DFT results

* Ni2Ru5Si4 (#156): r²SCAN heat of formation -0.3 eV/atom
* YCdAsO (P4/nmm), on the lattice of YZnAsO: MACE-MPA-0 (machine-learned potential) bulk elastic modulus 110 GPa
* BrLaNiO6 (#149): r2SCAN+rVV10 (remark: not the ground state; doubtful) reciprocal of the direction-averaged inverse hole effective mass 4.051 m_e
* Co2Sn3 (R-3c): GGA-PBEsol density of states N(E) averaged over approximately EF ± 0.2 eV 0.842 states/eV per atom, energy difference ΔE with respect to the P63/mmc phase 27.01 meV/atom
* Cu6Ir (#166): r²SCAN density of states N(E) averaged over approximately EF ± 0.2 eV 0.451 states/eV per atom
* C5H8N4O4 (#9): DSH theoretical direct gap Eg,dir 7.478 eV
* AuPt2 (#227), constrained to the Pt2Cu lattice: LDA density of states N(E) averaged over approximately EF ± 0.2 eV 0.502 states/eV per atom
* GaGeMn16 (#12): GGA-PBEsol theoretical bandgap 0.0 eV
* GePb8Sn (#44): GGA-PBEsol density of states N(E) averaged over approximately EF ± 0.2 eV 0.253 states/eV per atom
* AlGa (#63): WC theoretical bandgap 0.0 eV
* Mo2Ta3W3 (#35): GGA-PBEsol density of states N(E) averaged over approximately EF ± 0.2 eV 0.583 states/eV per atom
* I4Na2Sn (#65): HSE (remark: doubtful) reciprocal of the direction-averaged inverse hole effective mass 0.912 m_e